crystal	space group	case	theory	calculated band gap [eV]
Li1 Na1 Nb1 O6 Ta1	R3	-2.4% biaxial strain in the (0001) plane	HSE06@PBE	5.23
GeSi3C4	Cm	-	PBE	2.29
Fe2 P1 Si1	Pmc2_1	spins alternating (001) planes	PBE	0.00
Al1 Ga1 In1 P3	P3m1	-3% biaxial strain in the (0001) plane, other dimensions held	HSE06@PBE	1.79